According to r2SCAN+rVV10, 1T-HfSe2 monolayer, free-standing, with adjacent upper-face and lower-face Se vacancies at minimum separation and one V atom (at the transition state for crossing the sheet) (remark: the spin state depends on the k-mesh; the top is a crossing of two electronic states) has a Hirshfeld moment on V of 2.81 Bohr magnetons and a net spin moment of 3 Bohr magnetons.